{"formula": "Ni7O8", "sg": "Fm-3m", "xc": "r²SCAN+U", "cell volume per atom [Å³ per atom]": 9.5}
{"formula": "CaFe2O4-type In2SrO4", "xc": "r²SCAN", "G-modulus [GPa]": 72, "Young's modulus [GPa]": 185}
{"formula": "half-Heusler BiPdY", "sg": "F-43m", "case": "spin-paired calculation", "xc": "r²SCAN", "cell volume per atom [Å³ per atom]": 24.9}
{"formula": "FeCrP", "sg": "Pnma", "xc": "r²SCAN", "maximum local magnetic moment [μ_B]": 2.64, "Js [T]": 0.00, "energy change from FM to the most stable non-FM ordering [meV per magnetic atom]": -295}
{"formula": "AlNi3Y4", "sg": "Pmm2", "xc": "r²SCAN", "magnetic moment [μB/atom]": 0.00}
{"formula": "Hg2Ag7Mg3", "sg": "C2/m", "case": "(001) face", "xc": "r²SCAN", "work function [eV]": 4.10}
{"formula": "Li2SiSe3", "sg": "Cmc21", "xc": "r²SCAN", "G-modulus [GPa]": 15, "Young's modulus [GPa]": 39}
{"formula": "CuPt-ordered GaAlAs2", "sg": "R3m", "xc": "r²SCAN", "cell volume per atom [Å³ per atom]": 22.8}
{"formula": "GaBa2GeN", "sg": "P21/m", "xc": "r²SCAN", "ρ_calc [g cm⁻³]": 5.29, "E_compound − E_competing phases [meV atom⁻¹]": -46, "cohesive energy Ec [eV per atom]": 3.87}
{"formula": "GaCu2BS4", "sg": "I-42m", "xc": "HSE", "computed bandgap [eV]": 1.90}
{"formula": "Zn9Ni2Y3", "sg": "Immm", "case": "(100) face, spin-paired calculation", "xc": "r²SCAN", "surface energy σ [J/m^2]": 1.34}
{"formula": "Fe23O25", "sg": "P-1", "xc": "r²SCAN+U", "ΔEf [eV per atom]": -1.46}